When gaseous Fe(CO)4(N2)⁺ (doublet, cation of: tetracarbonyl(dinitrogen)iron) is calculated with ωB97X-D3(BJ), the Hirshfeld partial charge on iron is 0.10 e, the Hirshfeld charge per carbonyl ligand is 0.18 e, the Hirshfeld group charge of the N≡N ligand is 0.17 e, the Hirshfeld spin density on Fe is 0.99, the sum of the C and O Hirshfeld spin populations in each carbonyl ligand is 0.00 and the Hirshfeld spin population on the dinitrogen ligand is 0.02.